## InY2N (110) in Cmcm, #63, film thickness 10.3 Å
mBEEF results
electron work function: 3.2 eV

## Zn2SrAs2 (100) in I4/mmm, #139, film thickness 8.0 Å
PBEsol results
E_vac − E_CBM: 3.7 eV

## InZnSc in P31m, #157
HSE12 results
DOS within ~0.4 eV of EF: 0.449 states/eV per atom

## Ag3AuY2 (110) in P4mm, #99, film thickness 10.4 Å
r2SCAN results
surface energy γ: 1.0 J/m2

## BiAu, (10-10)-oriented slab, ~12 Å thick, outermost Bi replaced by Sb
LDA results
remark: doubtful
DOS within ~0.2 eV of EF: 0.409 states/eV per atom

## PdTa2S6 in C2/m, #12, point defect Te_{S} (site 2 of 3), 1-in-18 replacement
rev-vdW-DF2 results
remark: doubtful: it includes the strain energy of another functional's geometry
energy of substitution: 1.4 eV

## Ni3In in Pm-3m, (311) surface, 5.6 Å film
PBEsol results
net magnetic moment μ: 0.2 μ_B/atom

## Sn3ZnTi12 in Im-3m, #229
HSE06 results
remark: doubtful: it includes the strain energy of another functional's geometry
Ti3Sn–Ti3Zn mixing energy (Pm-3m endmembers as reference): 7.880 meV atom⁻¹

## NiCsC2N2Br in I4/mmm, #139
r²SCAN+rVV10 results
max. atomic spin moment ms: 1.614 Bohr magnetons

## Rh2Ru in P-3m1, #164, neutral point defect H_{i}, 27-atom simulation cell
MS2 results
DOS within ~0.4 eV of EF: 1.025 states/eV per atom

## Sn6Co4Ca, (001)-oriented slab, ~9 Å thick, indexed on the ordered crystal's axes, outermost Sn replaced by Pb
r2SCAN results
DOS within ~0.2 eV of EF: 0.544 states/eV per atom

## Sn2SSeTe2 in C2/m, neutral Se-on-Sn antisite (next to 2 S, 2 Se and 2 Te), 36-atom cell, from the pure elements
SOGGA results
remark: doubtful: it includes the strain energy of another functional's geometry
energy of formation: 1.5 eV

## ZnHg2Se3 in P3m1, #156, point defect P_{Se} (next to 4 Hg), 1-in-12 replacement
LDA results
remark: doubtful: it includes the strain energy of another functional's geometry
energy of substitution: 1.0 eV

## Sn3CuZn3SiP8 in C2, #5
HSE06 results
calculated electronic band gap: 0.0 eV

## Ag3AsO4 in P-1, #2
AM05 results
calculated gap between the highest occupied and lowest unoccupied levels: 0.095 eV

## Au5Zn4Ge in P4/mmm, (101) surface, 9.4 Å film
vdW-DF results
DOS within ~0.2 eV of EF: 0.348 states/eV per atom

## AgCo2Ru in P3m1, #156
rev-vdW-DF2 results
remark: doubtful: it includes the strain energy of another functional's geometry
ΔHf: 0.3 eV/atom

## Sn2NbSe3S3 in Cm, #8
HISS results
calculated electronic band gap: 0.0 eV

## Co2B in I4/mcm, (100) surface, 7.4 Å film
PBEsol+DMFT results
largest paramagnetic-state d-shell local moment at long times: 1.060 Bohr magnetons
largest unscreened (instantaneous) d-shell local moment: 1.644 Bohr magnetons
quasiparticle mass enhancement factor m*/mb: 2.475

## AuPd2Ca3 in P4/mmm, #123
r2SCAN results
lattice parameter a: 3.533 Å
c lattice constant: 10.66 Å
theoretical density: 6.617 g/cm³
average nearest-neighbor distance: 3.051 Å
minimum interatomic distance: 3.037 Å

## Sn4Au5Cu in I4, #79
BLYP results
remark: doubtful: it includes the strain energy of another functional's geometry
ΔHf: 0.1 eV/atom

## Ni4PdMn in P4mm, #99
PBEsol results
compression modulus: 179 GPa

## Sn3InAu2 in P-6m2, #187, neutral point defect V_{Au} (next to 2 Au and 6 Sn), 36-atom simulation cell
r2SCAN results
average outward displacement of the defect's nearest neighbors: -0.092 Å
largest host-atom relaxation distance: 0.564 Å

## ZnLiPO4 in I-4, #82
LDA results
hole conductivity effective mass (directional harmonic mean): 2.801 m_0